We ran B3LYP on Os4Sb4TeS3 in P1 (remark: doubtful: it includes the strain energy of another functional's geometry) and found that its energy of mixing from OsSbTe and OsSbS in the P21/c structure is 47.59 meV/atom.